DFT results

Task: estimate the HSE03 result for the neutral silicon vacancy (site 12 of 15) in GeSi15 (Cm) (48-atom cell) (remark: doubtful).
Answer: total magnetic moment per cell 2 μB

Task: estimate the LDA result for a neutral Zn vacancy in MgZnSiO4 (I212121) (28-atom cell).
Answer: total magnetic moment per cell 2 μB and largest on-site spin moment 0.171 μB

Q: What does PBEsol give for a vanadium-for-tin substitution in Sc2ZnSnO6 (R3) (1 in 4)?
A: The total magnetic moment per cell is 1 μB and the largest on-site spin moment is 0.918 μB.

Q: What does PBEsol give for an iron-for-gallium substitution in In2GaP2Sb (P3m1) (1 in 4) (remark: doubtful: the moment doesn't fit the electron count, so bands are partly filled on this k-mesh)?
A: The total magnetic moment per cell is 3.213 μB and the largest on-site spin moment is 2.720 μB.